DFT results

WS2 grown in a hydrogen ambient (10^−3.5 bar, 950 °C, anion share 0.6) with Nb at a doping level of 10^20.17 cm⁻³ and given a post-growth anneal at 600 °C was studied in HSE06 defect energies in mass action (remark: hydrogen from H2 or its compound with the anion, whichever gives it the lower chemical potential; an upper limit), where its common logarithm of the compensating charge per cubic centimetre equals 12.